Simulation summary

Task: estimate the PBEsol on r²SCAN+rVV10 geometries result for a free-standing (-111) film of 6 cation layers cut from monoclinic (P21/c) HfO2 (bare, doped with 1 Ti for Hf per 44 Å² cell, dopants in the outermost cation layer) (remark: not checked against measurements).
Answer: dissolution energy of rutile TiO2 with displaced host cations forming monoclinic HfO2 0.038 eV per Ti and change in vacuum-level discontinuity on dopant incorporation (surface near the dopants minus remote surface) 0.14 eV

Task: estimate the one-shot HSE06 on r²SCAN+rVV10 orbitals and geometries result for a free-standing (101) film of 6 cation layers cut from tetragonal (P42/nmc) ZrO2 (indexed on a 3.6 × 3.6 × 5.2 Å cell, bare, doped with 1 Ti for Zr per 45 Å² cell, dopants in the middle layers) (remark: not checked against measurements).
Answer: dissolution energy of rutile TiO2 with displaced host cations forming monoclinic ZrO2 0.301 eV per Ti